Calculated properties

Si0.5Ge0.5(100)-(2×1), with one Cl on each dimer atom, etch step (*Ge)(*Si)GeCl2 + HCl(g) → (*Ge)GeCl3 + *SiH (HCl breaking the Ge-Si back bond; once the site has reacted with 1 HCl), at the Ge that starts bonded to Cl at 2.17, Cl at 2.18, Si at 2.41 and Ge at 2.45 Å, whose 2.41 Å bond breaks, 1.22 nm² cell / RPBE//r2SCAN+rVV10 (remark: r2SCAN+rVV10 missed its lab check on barriers; a lower path may exist; includes the strain of a crowded layer; one random arrangement of the alloy) / activation barrier (from the adsorbed state): 2.09 eV / transition-state energy (relative to the separated reactants): 2.16 eV / reverse barrier: 1.89 eV / overall barrier (largest rise from any state to a later one): 2.16 eV
α-cristobalite SiO2(101) with 4.9 single silanols per nm², reaction O-BCl2* + N2H4 → O-BCl(NHNH2)* + HCl (co-reactant's ligand exchange; following O-H* + BCl3 → O-BCl2* + HCl; the grafted B is bonded to one O of the surface), 1.63 nm² cell / HSE06-D3(BJ)//r2SCAN+rVV10 (remark: r2SCAN+rVV10 missed its lab check on barriers; the saddle covers only part of the step) / activation barrier (from the adsorbed state): 0.95 eV / transition-state energy (relative to the separated reactants): -0.81 eV / overall barrier (largest rise from any state to a later one, desorption included): 1.37 eV